When CdGeAs2 (I-42d) is measured, the thermal conductivity is 4.8 W/(m K). chalcopyrite CdGeAs2 in I-42d (temperature: 300) was studied in r2SCAN, where its phonon thermal conductivity along the c axis at 300 K from r2SCAN Boltzmann transport calculations equals 7.36 W/m·K.
Within r2SCAN, LaDyTi$_2$O$_5$S$_2$ in I4mm is found to have an ε$_s$ of 58.5.
Tl$_4$O$_3$ in P2$_1$/m (carriers: both) was studied in HSE06, where its p-type Fermi surface complexity factor calculated with the HSE06 hybrid functional equals 1.9, its assured hole complexity factor calculated with the HSE06 hybrid functional equals 1.8, its smallest HSE06-calculated vertical energy distance from the hole band to the next band near the VB edge equals 0.11 eV and its heavier-carrier mean m* from HSE06 equals 0.84 m_0.
Within r2SCAN, Fe$_5$CoB$_2$ in I$\bar{4}$m2 is found to have a shear modulus μ of 131 GPa and a modulus of elasticity of 326 GPa.
Within r2SCAN, AgNiCoO4 in P2/m is found to have a mean atomic volume of 11.7 Å³/atom.
Within r2SCAN, a (10$\bar{1}$0) slab of Ni$_2$Be$_2$Si in P3m1 (spin-restricted) is found to have a surface energy of 2.03 J m⁻².
L-SbOF was studied in r2SCAN, where its shear modulus μ equals 10 GPa and its modulus of elasticity equals 25 GPa.
YGaSi in Cmcm was studied in r2SCAN, where its mean atomic volume equals 19.6 Å³/atom.